Simulation summary

Calculations on V_O in a-In-Ga-O (In:Ga = 1:1) (simulation cell of 180 atoms, sample ID 3, Fermi level at the conduction band bottom, energies vs. ½O₂) with DFT-r2SCAN (remark: a learned potential made the glass; not checked against measurements) yield an E_f at the most stable site (q = 0) of 2.73 eV. With HSE06 (relaxed in HSE06), we obtain for oxygen vacancy (V_O) in amorphous indium gallium zinc oxide with In:Ga:Zn = 5:1:3 (simulation cell of 168 atoms, sample ID 1, Fermi level at the conduction band bottom, energies vs. ½O₂) (remark: a learned potential made the glass; not checked against measurements; corrected for the glass's own relaxation) an E_f at the most stable site (q = +2) of 1.48 eV and an E_f at the most stable site (q = 0) of 2.24 eV.